DFT results

Task: estimate the r2SCAN+rVV10 result for KAgBr₄ (C2/c).
Answer: electron mass 3° off the [101̄] direction 3.2 m0, electron mass 14° off the [101] direction 6.3 m0 and effective electron mass in the b direction 6.6 m0

Task: estimate the r2SCAN+rVV10 result for γ-CsPbI₃ (Pnma).
Answer: me* along c 0.29 m0, me* along a 0.32 m0 and effective electron mass in the b direction 0.55 m0

Q: What does r2SCAN+U give for K2NiZr2F12·6H2O (P21/c)?
A: The electron effective mass along a direction 8° from [100] is 21 m0.

Task: estimate the r2SCAN+rVV10 result for C₁₅H₁₂F₃N₃ (P1̄).
Answer: electron effective mass along a direction 9° from [100] 3.8 m0 and electron mass 7° off the [111̄] direction 18 m0

Task: estimate the r2SCAN+rVV10 result for BaLa₂Se₄ (Pnma).
Answer: effective electron mass in the b direction 0.57 m0, me* along c 0.62 m0 and me* along a 0.81 m0

Task: estimate the r2SCAN+rVV10 result for C₅H₅F₅O₂Zn (P1̄).
Answer: electron effective mass along a direction 3° from [100] 20 m0 and me* at 11° from b 30 m0

Q: What does r2SCAN+rVV10 give for C4H12AlN (P21/c)?
A: The electron mass 20° off the [101̄] direction is 1.7 m0, the electron mass 22° off the [101] direction is 2.1 m0 and the effective electron mass in the b direction is 5.9 m0.

Task: estimate the r2SCAN meta-GGA result for GaAsO4 (C2221).
Answer: me* along a 0.46 m0, effective electron mass in the b direction 0.47 m0 and me* along c 0.49 m0

Q: What does r2SCAN+U give for BaMnF₅ (P2₁2₁2₁)?
A: The me* along c is 32 m0 and the effective electron mass in the b direction is 38 m0.

Q: What does r2SCAN+rVV10 give for KAuI6 (P-1)?
A: The electron mass 11° off the [11̄0] direction is 0.41 m0, the conduction-band effective mass at 16° from the c axis is 0.78 m0 and the electron mass 23° off the [111] direction is 7.2 m0.

Q: What does r2SCAN meta-GGA give for Rb₄Hf₅O₁₂ (P3̄m1)?
A: The electron effective mass in the ab plane is 1.6 m0 and the me* along c is 1.5 m0.

Q: What does r2SCAN+rVV10 give for AgHgSI (P2₁2₁2₁)?
A: The me* along a is 0.23 m0, the me* along c is 0.35 m0 and the effective electron mass in the b direction is 0.36 m0.

Task: estimate the r2SCAN meta-GGA result for TmSbO₄ (P2₁/c).
Answer: effective electron mass in the b direction 0.44 m0, electron effective mass along a direction 3° from the reciprocal axis c* 0.51 m0 and electron effective mass along a direction 3° from [100] 0.56 m0

Q: What does r2SCAN meta-GGA give for 2-MnP₄?
A: The electron mass 2° off the [110] direction is 0.64 m0, the electron mass 18° off the [11̄1̄] direction is 1.6 m0 and the electron mass 8° off the [11̄1] direction is 2.7 m0.

Q: What does r2SCAN meta-GGA give for Zn2InO2(PO4) (C2/c)?
A: The electron effective mass at 12° from the normal to the bc plane is 0.34 m0 and the conduction-band effective mass normal to that direction is 0.36 m0.

Task: estimate the r2SCAN+rVV10 result for KIBr (C2/m).
Answer: electron effective mass along a direction 19° from [100] 0.42 m0, effective electron mass in the b direction 4.0 m0 and electron effective mass along a direction 19° from the reciprocal axis c* 31 m0